{"formula": "C (carbon)", "sg": "Fd-3m", "case": "(S_C–Cᵢ) defect complex, charge +1, spin 1/2, about C1 symmetry, nucleus: C with 3 C at 1.43 to 1.53 Å and 1 S at 1.65 Å, 2.19 Å from the atom with the most spin", "xc": "DD-PBE0 on HSE06 geometries", "A_iso(¹³C) [MHz]": 55.5, "anisotropic ¹³C HFC A_aniso (A∥ = A_iso + 2A_aniso) [MHz]": 4.83, "net unpaired spin inside the atomic Voronoi polyhedron [electrons]": 0.038}
{"formula": "4H-silicon carbide", "case": "(Ga_Si–Oᵢ) defect complex, 4H polytype, charge 0, spin 1/2, on the quasi-cubic site of Si, about Cs symmetry, nucleus: C with 3 Si at 1.86 to 1.88 Å and 1 Ga at 1.96 Å, 3.11 Å from the atom with the most spin", "xc": "PBEsol on HSE06 geometries", "A_iso(¹³C) [MHz]": 28.1, "anisotropic ¹³C HFC A_aniso (A∥ = A_iso + 2A_aniso) [MHz]": 5.27, "net unpaired spin inside the atomic Voronoi polyhedron [electrons]": 0.053}